Simulation summary

antiperovskite Ca3PbO [Pm-3m], at 1 GPa / RPBE+D3 / compression modulus 49 GPa